First-principles data

LiHTeO4 [Pc]
functional: r²SCAN+rVV10
net magnetic moment: 0.00 μB per atom

Ge2TeS [No. 26]
functional: r²SCAN+D4
net magnetic moment: 0.00 μB per atom

Sc12Zr3N16 [No. 229]
functional: DFT-r2SCAN
net magnetic moment: 0.00 μB per atom

2H-AlP
functional: DFT-r2SCAN
net magnetic moment: 0.00 μB per atom

NaHf2SnB3 [No. 164]
functional: DFT-r2SCAN
net magnetic moment: 0.00 μB per atom

Be3Ga2Si6O18 [No. 21]
functional: DFT-r2SCAN
net magnetic moment: 0.00 μB per atom

Cs2InGaO4 [No. 82]
functional: DFT-HSE06
net magnetic moment: 0.00 μB per atom

CoPdPt2 [No. 123]
functional: DFT-r2SCAN
net magnetic moment: 0.00 μB per atom

MgAl2Ge2N4 [P-3m1]
functional: DFT-r2SCAN
net magnetic moment: 0.00 μB per atom

MgCr5S8 [I-4m2]
functional: DFT-r2SCAN
net magnetic moment: 1.14 μB per atom

NaRu4Ga2Al3 [No. 123]
functional: r²SCAN+rVV10
net magnetic moment: 0.00 μB per atom

2H-NbSe2 [P63/mmc]
functional: optB88-vdW
net magnetic moment: 0.00 μB per atom

MoGaGe [No. 62]
functional: DFT-r2SCAN
net magnetic moment: 0.16 μB per atom

AgHgTeI [Pmma]
functional: HSE06+D3
net magnetic moment: 0.00 μB per atom

B2Se3 [No. 9]
functional: DFT-r2SCAN
net magnetic moment: 0.00 μB per atom

MgV2O4 [No. 88]
functional: r²SCAN+U
net magnetic moment: 0.00 μB per atom